First-principles data

| Formula | Space group | System | Functional | Remark | Result |
|---|---|---|---|---|---|
| Cu2Ga2NiPdZr2 | P-4m2 | neutral Ni vacancy, 32-atom cell | HSE06 hybrid DFT | - | electronic DOS in a window of about ±0.4 eV centered on the Fermi energy 0.317 states/eV per atom |
| P4Ru6Zr | P-6m2 | neutral Ru vacancy (11-fold site), 33-atom cell | r2SCAN+D3(BJ) | - | electronic DOS in a window of about ±0.4 eV centered on the Fermi energy 0.395 states/eV per atom |
| NaS2Tm | R-3m | Zr-on-Tm substitution, 25% Zr | r2SCAN meta-GGA | - | electronic DOS in a window of about ±0.4 eV centered on the Fermi energy 0.340 states/eV per atom; near-E_F spin polarization -93.86 %; net spin magnetization integrated over the cell 5 μB; largest atomic spin magnetic moment 1.609 μB |
| Ag2Ca | Imma | - | r2SCAN+D4 | - | electronic DOS in a window of about ±0.4 eV centered on the Fermi energy 0.390 states/eV per atom |
| La2BiO2 | I4/mmm | Mg substituting for Bi, 20% Mg | r2SCAN meta-GGA | - | electronic DOS in a window of about ±0.4 eV centered on the Fermi energy 0.211 states/eV per atom |
| TaS2 | - | N substituting for S in a sheet, 12.5% N | HSE06 hybrid DFT | - | electronic DOS in a window of about ±0.4 eV centered on the Fermi energy 0.271 states/eV per atom |
| C5Hf4Nb | C2/m | neutral Hf vacancy (site 1 of 2), 30-atom cell | TM | - | electronic DOS in a window of about ±0.4 eV centered on the Fermi energy 0.338 states/eV per atom |
| TaMoSe4 | - | neutral Se vacancy (next to 1 Mo and 2 Ta) in a sheet, 36-atom cell | r2SCAN meta-GGA | - | electronic DOS in a window of about ±0.4 eV centered on the Fermi energy 0.374 states/eV per atom |
| Cd5Ge2La8Mg | I4/mmm | - | DFT (PBEsol) | - | electronic DOS in a window of about ±0.4 eV centered on the Fermi energy 0.970 states/eV per atom; formation energy referenced to the P4/mmm phases of Mg3La4Ge and Cd3La4Ge 1.773 meV atom⁻¹ |
| MgPt2In | P4/mmm | Zn substituting for In, 1 in 8 | HSE06 hybrid DFT | - | electronic DOS in a window of about ±0.4 eV centered on the Fermi energy 0.211 states/eV per atom |
| B2 CuPd | Pm-3m | Mg-on-Pd substitution, 12.5% Mg | DFT (PBEsol) | - | electronic DOS in a window of about ±0.4 eV centered on the Fermi energy 0.399 states/eV per atom |
| TiNbO4 | I41md | - | DFT (PBEsol) | - | electronic DOS in a window of about ±0.4 eV centered on the Fermi energy 0.562 states/eV per atom; G_Hill 93.81 GPa; aggregate Young's modulus Y (VRH) 247.8 GPa; C11 460.8 GPa; C12 32.84 GPa; C13 168.9 GPa |
| B2 ScZn | - | Al-on-Zn substitution, 1 in 16 | HSE06 hybrid DFT | - | electronic DOS in a window of about ±0.4 eV centered on the Fermi energy 0.560 states/eV per atom |
| As2Ga4NP | Pmm2 | - | DFT (PBEsol) | doubtful: the average over energy may be far from the value at the Fermi level itself, and can even change the other way | electronic DOS in a window of about ±0.4 eV centered on the Fermi energy 0.040 states/eV per atom |
| Pt3RhSi4Zr2 | P-4m2 | - | mBEEF | - | electronic DOS in a window of about ±0.4 eV centered on the Fermi energy 0.229 states/eV per atom |
| L12 CrPt3 | Pm-3m | Cu-on-Pt substitution, 1 in 24 | r2SCAN meta-GGA | - | electronic DOS in a window of about ±0.4 eV centered on the Fermi energy 1.049 states/eV per atom; near-E_F spin polarization 50.09 %; net spin magnetization integrated over the cell 23.19 μB; largest atomic spin magnetic moment 3.196 μB |